DFT results

We ran one-shot HSE06 on r2SCAN+rVV10 orbitals and geometries on a free-standing (101) slab of polar orthorhombic (Pca21) Hf0.5Zr0.5O2 with 8 cation layers (polar axis c, Hf and Zr in alternate planes, with 1 × (O replaced by N on the positive face and H⁺ added on the negative face) per 37 Å² cell) (remark: not checked against measurements; the bare film is only metastable) and found that its reaction energy ΔEr of the bare film with NH3, releasing H2O, per pair of charges placed on the faces (negative if exothermic) is 0.194 eV.
We ran r2SCAN+rVV10 on a polar Pca2_1 HfO2(001) slab between the Ti faces of two TiN(111) electrodes shorted together (8 cation planes thick, rock-salt TiN strained to fit the film, abrupt single-domain model, polarization counted from cubic fluorite, with 1 O added for each outermost cation at its top interface, polarized away from the top interface, planes counted from the interface that the polarization points away from) (remark: not checked against measurements) and found that its out-of-plane polar off-centering of cations relative to anions in cation plane 1 is 0.30 angstrom, its out-of-plane polar off-centering of cations relative to anions in cation plane 2 is 0.26 angstrom, its out-of-plane polar off-centering of cations relative to anions in cation plane 3 is 0.27 angstrom, its out-of-plane polar off-centering of cations relative to anions in cation plane 4 is 0.28 angstrom, its out-of-plane polar off-centering of cations relative to anions in cation plane 5 is 0.28 angstrom and its out-of-plane polar off-centering of cations relative to anions in cation plane 6 is 0.28 angstrom.
When an ordered monolayer of the amine C8H19N (R-NH2 → RNH2*, R = octyl) on clean NiAl(110) (1-molecule cell, 4.33 molecules/nm²) is calculated with r2SCAN+rVV10 on rev-vdW-DF2 geometries (remark: not checked against measurements), the SAM formation energy per molecule vs the unfunctionalized surface and gas-phase precursor (negative if exothermic) is -1.37 eV and the work function Φ of the uncoated substrate is 4.90 eV.
We ran optB88-vdW//rev-vdW-DF2 on the reaction AlH(CH3)2* → Al(CH3)2* + H* on Al-terminated θ-CuAl2(001) precovered with 2.2 Me-amd per nm² (1.83 nm² cell, Me-amd: N,N'-dimethylacetamidinate) (remark: the same calculation in rev-vdW-DF2 missed its lab check on clean surfaces' barriers; the layer has a lower arrangement that the search missed; the clean surface's cell may differ in width) and found that its transition-state destabilisation relative to the clean surface, both energies referenced to the gas (positive = less stable) is -0.45 eV.
We ran DD-r2SCAN on copper on the titanium site in rutile (TiO2) (μ_tot(q = -2) = 1 μB, μ_tot(q = -3) = 0 μB) (remark: a lower electronic state was found; depends on the cell's size; such values missed their lab check) and found that its vertical electron photoionization energy of the defect in charge state -3 is 1.29 eV.
We ran r²SCAN on interstitial O near the interface of SiO2 on 4H-SiC(1-100) (0.0 Å into the 4H-SiC from interface 2, bonded to 1 C + 1 Si at charge +1, bonded to 2 Si at charge -2) (remark: one site in one model; its rebonding leaves an atom further out short of a bond; its depth differs with its charge; the same calculation in HSE06 missed its lab check) and found that its effective correlation energy U for defect charge q = 0 is 2.54 eV.
When the reaction HCOOH* → COOH* + H* on Ru(0001) precovered with 1.3 hfac per nm² (1.59 nm² cell, hfac: hexafluoroacetylacetonate) is calculated with harmonic transition-state theory on RPBE//rev-vdW-DF2 (remark: an adsorbed state may be short-lived), the log10 of the rate constant of the forward reaction in s⁻¹ at 200 °C is 7.0, the log10 of the rate constant of the forward reaction in s⁻¹ at 300 °C is 8.0 and the log10 of the rate constant of the forward reaction in s⁻¹ at 400 °C is 8.7.
We ran RPBE on interfacial Zn at coincident Ru(0001)/TiN(001) (area per solute 1.01 nm², supercell with 16:11 surface cells, rotation angle 4.3°, in-plane strains in TiN of 3.1% and -0.2%) (remark: the same calculation in r2SCAN missed its lab check; an idealized interface, with no sites tried inside the TiN) and found that its effect of solute on work of separation, per solute atom, Rice-Wang (positive = cohesion-enhancing, negative = embrittling), TiN-side fracture surface carrying the solute is 1.34 eV.
We ran rev-vdW-DF2 on SiBrI2 adsorbed on Mo/Si-terminated tetragonal MoSi2(110) (remark: some starts fell apart, so it may be short-lived) and found that its d(Si_ads–Mo_surf), shortest is 2.47 angstrom, its shortest bond from adsorbate Si to surface Si is 2.83 angstrom, its d(I_ads–Mo_surf), shortest is 2.86 angstrom, its d_Br–Si of the adsorbed species is 2.27 angstrom and its maximum Si–I bond distance in the adsorbate is 2.86 angstrom.
When the band of the Mo-N stretch of N bonded to Mo and Si (mixed with the twist of NH2 bonded to two Si; Si-N stretch of N bonded to Mo and Si; one mode per cell) at the reacting site after the step N-H* + MoCl5 → N-MoCl4* + HCl on β-Si3N4(0001) with 6.0 NH2 and 6.0 NH per nm² (1.5 nm² cell) is calculated with r2SCAN+rVV10 (remark: not checked against measurements; other bonds also changed, which the equation doesn't show; the product may have lower forms), the out-of-plane IR intensity per cell is 160 km/mol.
When nickel on the gallium site in GaP (μ_tot(q = 0) = 3 μB, μ_tot(q = -1) = 2 μB) is calculated with DD-r2SCAN (remark: such values missed their lab check), the lattice relaxation energy in charge state 0, starting from the relaxed structure of charge state -1 is 0.16 eV, the Huang–Rhys factor in charge state 0, starting from the geometry of charge state -1 is 7.8, the effective phonon energy at charge 0, 0/-1 configuration coordinate is 19 meV, the lattice relaxation energy in charge state -1, starting from the relaxed structure of charge state 0 is 0.17 eV, the Huang–Rhys factor in charge state -1, starting from the geometry of charge state 0 is 8.1 and the effective phonon energy at charge -1, 0/-1 configuration coordinate is 20 meV.
When the elementary step CH3OH* → CH3O* + H* on Cl-covered Rh(211) with 5.6 preadsorbed Cl atoms per nm² (A = 1.07 nm²) is calculated with RPBE//rev-vdW-DF2, the activation barrier relative to the adsorbed reactant is 1.11 eV, the reverse barrier referenced to the products adsorbed separately is 0.71 eV and the transition-state destabilisation relative to the clean surface, both energies referenced to the gas (positive = less stable) is 0.64 eV.
We ran RPBE//r2SCAN+rVV10 on the reaction GeH4(g) → GeH3* + H* (dissociative adsorption; GeH3 goes to the Al atom and H to the N atom) at two top atoms that face each other across a trough (bare Al and bare N) on clean (10-10) face of AlN (surface supercell of 1.23 nm²) (remark: r2SCAN+rVV10 missed its lab check on barriers) and found that its activation barrier from the adsorbed state is 0.40 eV, its apparent barrier referenced to separated reactants is 0.33 eV and its reverse reaction barrier is 1.70 eV.
We ran HISS on a germanium vacancy close to the Ge(001)/HfO2 interface (interface 1: upper (001) face of Ge next to HfO2, distance into Ge: 1.8 Å, site coordination: 4 Ge) (remark: one site in one model; the defect moves or rebonds away from this site; includes a wider rearrangement of the stack; the same calculation in HSE06 missed its lab check) and found that its trap energy ET − EV for the +4/+3 transition, referenced to the Ge valence band is 0.04 eV and its trap energy ET − EV for the +3/+2 transition, referenced to the Ge valence band is 0.27 eV.
When a Ge dangling bond with three O back-bonds plus an added Cl atom near the interface between GeO2 and Ge(001) (3.6 Å into the a-GeO2 from interface 2) is calculated with HSE (remark: one site in one model; a nearby site is lower; a lower state of another sort isn't counted; the site was built around H, so may be tight; a lower structure may be missing; not checked against measurements), the binding energy Eb referenced to an isolated Cl atom, positive for a bound state, with the defect charge unchanged at 0 is 3.36 eV and the energy gained on binding a free chlorine atom when the Fermi level lies at germanium mid-gap is 3.36 eV.
When the nearest metal to an H on metal at an O vacancy holding one H (charge +1) in amorphous In-Ga-Zn oxide (In:Ga:Zn = 3:1:1) is calculated with r2SCAN ΔSCF (remark: not checked against measurements; a learned potential made the glass; without the cell's charged background, about 0.2 eV higher per unit of positive charge; some sites include a lasting rearrangement of the glass), the lowest In 3d binding energy shift among 10 In sites with respect to the In average in the defect-free film is -0.16 eV, the In 3d binding energy minus its mean over In atoms in the defect-free film, highest of 10 sites where the atom in question is In is 0.52 eV, the mean In 3d binding-energy shift of the 6 sites coordinated by 4 O and 1 H, referenced to the mean for In in the defect-free film is 0.20 eV and the mean In 3d binding-energy shift of the 4 sites coordinated by 5 O and 1 H, referenced to the mean for In in the defect-free film is 0.06 eV.